Formula	Space group	System	Theory	Remark	Result
GeZr2O6	Immm	-	DFT (LDA)	doubtful	hole mass (harmonic mean over directions) 1.086 m_e
orthorhombic CuTe	-	-	r²SCAN+D3(BJ)	-	bulk modulus 33 GPa
In6NP3Sb2	P3m1	-1.6% uniaxial strain along [1-100]	DFT-PBE	-	volume 27.5 Å³/atom
TiW	Cmmm	+2.4% shear strain between [010] and [100]	PET-MAD-S 1.6 (machine-learned potential)	-	lowest optical phonon at the zone centre (negative if imaginary) 142.6 cm⁻¹
LiSbO2	P3m1	under 4 GPa	PBE+D3	-	volume 14.2 Å³/atom
PtPdNi2	C2/m	-	SevenNet-0 (machine-learned potential)	-	lowest optical phonon at the zone centre (negative if imaginary) 96.08 cm⁻¹
AgPt3Au2	C2	under biaxial strain of +1.6% in the (001) plane, other dimensions fixed	SevenNet-0 (machine-learned potential)	-	energy relative to the unstrained cell 9.466 meV/atom; mean in-plane stress, positive in tension 5.393 GPa
TiSiO4	P2	under 5 GPa	DFT-PBEsol	-	volume 13.6 Å³/atom
BiSbSe3	Cm	-	DFT (LDA)	-	lowest optical phonon at the zone centre (negative if imaginary) 35.66 cm⁻¹
FeCo2Ni3	P2/m	-	EAM (force field)	-	shear modulus (Hill average) 67.65 GPa; Young's modulus (Hill average) 179.0 GPa
In3GaP3As	Pmm2	-	DFT-PBEsol	-	density 4.910 g/cm³; mean distance to the nearest neighbour 2.473 Å; lattice constant a 4.105 Å; lattice constant b 8.237 Å; lattice constant c 5.822 Å; mean distance from the As site to its 4 nearest neighbours 2.600 Å
Ge7Si5	Cm	-	DFT-PBEsol	-	volume 21.7 Å³/atom